DFT results

At the rev-vdW-DF2 level, CoNiGeSi (#25) (-2% biaxial strain in the (100) plane) (remark: doubtful: it relaxed to a cell whose proportions differ from the given one's by over 8%) shows a calculated E_gap of 0.00 eV.
At the LDA level, ZrMn6Al3As3 (#187) shows a calculated E_gap of 0.00 eV.
At the PBEsol level, Zr2GeSiO8 (#82) (-3.6% uniaxial strain along [001]) shows an avg. transverse strain ε_T of 0.934 %.
At the HSE06@PBE level, SrAl6HfO12 (C2) (-1.5% biaxial strain in the (001) plane) shows a calculated E_gap of 5.22 eV.